| Formula | Space group | System | Theory | Remark | Result |
|---|---|---|---|---|---|
| ordered In$_{0.5}$Ga$_{0.5}$P$_{0.5}$As$_{0.5}$ | Pmm2 | ε_[001] = -2.4%, uniaxial | MN15 | - | calculated smallest direct gap 2.458 eV |
| ordered Hf$_{0.5}$Ti$_{0.5}$Cu$_{2}$Al | P$\bar{6}$m2 | - | DFT (r2SCAN) | - | density 7.703 g/cm³; mean distance to the nearest neighbour 2.509 Å; lattice constant a 4.143 Å; lattice constant c 7.752 Å; mean distance from the Cu site to its 11 nearest neighbours 2.634 Å |
| Nb6Al2InC3 | Cm | - | r²SCAN+SOC | doubtful: it includes the strain energy of another functional's geometry | energy of mixing from Nb2InC and Nb2AlC in the R3m structure 10.56 meV/atom |
| WRu3Al2 | P4/mmm | +1% biaxial strain in the (100) plane | hybrid DFT (HSE06) | - | density of states within about 0.2 eV of the Fermi level 0.288 states/eV per atom; mean in-plane stress, positive in tension 3.842 GPa |